Compound  Symmetry  Case  Functional  Remark  Result
orthorhombic Ag2HgSnSe2S2  Fmm2, no. 42  -  r²SCAN+rVV10  -  bulk over shear modulus 4.45; longitudinal sound speed 3.34 km/s; transverse sound speed 1.39 km/s; mean sound speed 1.57 km/s; Debye temperature 158 K; minimum lattice thermal conductivity 0.39 W/(m K)
cubic Ba2CeRuO6  Fm-3m, no. 225  99Ru nuclear gamma resonance (NGR) spectrum  r2SCAN  -  isomer shift against Ru metal (Ru) -0.20 mm/s; quadrupole coupling (Ru) -1.16 mm/s; field gradient Vzz (Ru) -15.0 ×10²¹ V/m²; field gradient's asymmetry (Ru) 0.00
orthorhombic HfTe5  Cmcm, no. 63  -  r²SCAN+rVV10  -  permittivity at 633 nm (ε1) 0.37; permittivity at 633 nm (ε2) 8.9
trigonal BiSbTeO6  P-31c, no. 163  -  r2SCAN  -  quadrupole coupling size (Sb) 67.0 MHz; highest NQR line (Sb) 20.1 MHz; field gradient Vzz (Te) 3.07 ×10²¹ V/m²; field gradient's asymmetry (Te) 0.00; field gradient Vzz (O) -9.13 ×10²¹ V/m²; field gradient's asymmetry (O) 0.49
triclinic C5H5NICl  P-1, no. 2  -  r²SCAN+rVV10  -  calculated least direct gap 2.25 eV; calculated band gap with spin-orbit coupling 2.00 eV
tetragonal CrFe2Ru  P4/mmm, no. 123  -  r2SCAN  -  mean Bader basin volume (Cr) 10.7 Å³; mean Bader basin volume (Fe) 11.8 Å³; mean Bader basin volume (Ru) 16.9 Å³
tetragonal Mn2N  P42/mnm, no. 136  -  r2SCAN  -  field gradient Vzz (Mn) 5.46 ×10²¹ V/m²; field gradient's asymmetry (Mn) 0.67; quadrupole coupling size (Mn) 43.6 MHz; highest NQR line (Mn) 12.2 MHz; field gradient Vzz (N) -0.03 ×10²¹ V/m²
tetragonal Sr3LaMg4  P4/mmm, no. 123  -  r2SCAN  -  field gradient Vzz (La) 5.54 ×10²¹ V/m²; field gradient's asymmetry (La) 0.00; quadrupole coupling size (La) 27.6 MHz; highest NQR line (La) 5.92 MHz
Ca4MgGa2  R-3m  -  r2SCAN  -  resistivity times mean free path along worst axis 46.7 ×10⁻¹⁶ Ω m²
monoclinic Li3Sm2DyS6  C2/m, no. 12  -  r2SCAN  -  electron density of states mass 1.2 m_e; effective density of conduction states at 300 K 3.2e+19 per cm³; distance to the next conduction band 0.60 eV; hole mass 0.97 m_e; hole density of states mass 2.5 m_e; effective density of valence states at 300 K 9.8e+19 per cm³
Sc2O2S  P-3m1  -  r2SCAN  -  electrons per atom (filled shells, Sc 3d) 1.3; band centre from the valence band top (filled shells, Sc 3d) -3.57 eV; electrons per atom (filled shells, O 2p) 4.9; band centre from the valence band top (filled shells, O 2p) -3.66 eV; electrons per atom (filled shells, S 3p) 4.9; band centre from the valence band top (filled shells, S 3p) -2.11 eV
rhombohedral Ca2YSbO6  R3, no. 146  -  r2SCAN  -  hole mass (in the ab plane) 5.2 m_e; hole mass (along c) 10 m_e
monoclinic BaPdZrSe3  P21/m, no. 11  -  r²SCAN+rVV10  -  states at the Fermi level 0.055 per eV per atom
AgSF  P-1  -  r2SCAN  -  energy of formation -0.74 eV/atom
Na3Ag2SbO6  C2/m  -  r2SCAN  -  hole mass (at 2° from a) 4.0 m_e; hole mass (along b) 4.8 m_e; hole mass (at 2° from the normal to the ab plane) 48 m_e
double perovskite Sr2NiIrO6  P21/c, no. 14  193Ir nuclear gamma resonance (NGR) spectrum  r2SCAN  -  isomer shift against Ir metal (Ir) 0.72 mm/s
monoclinic K2Y4Cu4S9  C2/m, no. 12  -  r2SCAN  -  energy of formation -1.66 eV/atom
hexagonal HfNbNi6  P-6m2, no. 187  -  r2SCAN  -  unscreened plasma energy of free electrons 2.94 eV; least unscreened plasma energy over polarisations 2.62 eV; lowest plasmon 10.60 eV; sunlight absorbed by an opaque piece 40 %; daylight through a 10 nm film 10 %; width of hyperbolic range 0.00 eV
triclinic C21H14IN  P-1, no. 2  -  r²SCAN+rVV10  -  electrons per atom (filled shells, C 2p) 2.8; band centre from the valence band top (filled shells, C 2p) -4.81 eV; electrons per atom (filled shells, H 1s) 0.7; band centre from the valence band top (filled shells, H 1s) -5.87 eV; electrons per atom (filled shells, N 2p) 3.5; band centre from the valence band top (filled shells, N 2p) -3.47 eV
orthorhombic La2PtO4  Cmce, no. 64  -  r²SCAN shifted to the HSE06 gap  -  refractive index at 589 nm (along a) 2.20; refractive index at 589 nm (along b) 2.83; refractive index at 589 nm (along c) 2.83
orthorhombic PuSBr  Pmmn, no. 59  -  r²SCAN+rVV10  -  mean Bader charge (Pu) 1.88 e; mean Bader charge (S) -1.22 e; mean Bader charge (Br) -0.66 e
monoclinic Ba3Al10TiO20  C2/m, no. 12  -  r2SCAN  -  electron mass (along c) 1.8 m_e
tetragonal RhIrAl2  P4/mmm, no. 123  -  r2SCAN  -  volume 13.3 Å³/atom
monoclinic C8H8Br2CoN2S2  C2/c, no. 15  -  r²SCAN+rVV10  -  energy of formation -0.15 eV/atom
monoclinic CrNi2Pt8  C2/m, no. 12  -  r2SCAN  -  site moments (Cr) -3.11 μB; site moments (Ni) 1.01 μB
chalcopyrite-type LiPN2  -  -  r²SCAN with spin–orbit coupling  -  valence spin splitting 0.00 meV; conduction spin splitting 0.00 meV
C2H20CdN6O12S2  P-1  -  r²SCAN+rVV10  -  nearest neighbours (O–H) 0.98 Å; nearest neighbours (N–H) 1.01 Å; nearest neighbours (C–N) 1.33 Å; nearest neighbours (O–S) 1.47 Å; nearest neighbours (Cd–O) 2.27 Å
rhombohedral Ca3YPt8  R3m, no. 160  -  r2SCAN  metallic, and in good metals electrons carry most of the heat  bulk over shear modulus 2.36; longitudinal sound speed 4.29 km/s; transverse sound speed 2.23 km/s; mean sound speed 2.50 km/s; Debye temperature 281 K; minimum lattice thermal conductivity 0.69 W/(m K)
tetragonal ordered Zr0.5Ti1.5Rh  P4mm, no. 99  -  r2SCAN  -  permittivity at 633 nm (ε1) 2.7; permittivity at 633 nm (ε2) 33
monoclinic Co3NbO8  Cc, no. 9  -  r²SCAN+U  -  elastic constant (C44) 58.5 GPa; elastic constant (C55) 57.7 GPa; elastic constant (C66) 85.2 GPa; elastic constant (C15) -3.3 GPa; elastic constant (C25) -0.5 GPa; elastic constant (C35) -2.7 GPa
orthorhombic MgHfSe3  Cmc21, no. 36  -  r²SCAN+rVV10  -  energy of formation -1.42 eV/atom
tetragonal CaNi4Ga4  P42/nmc, no. 137  -  r2SCAN  -  mean Bader charge (Ca) 1.40 e; mean Bader charge (Ni) -0.41 e; mean Bader charge (Ga) 0.06 e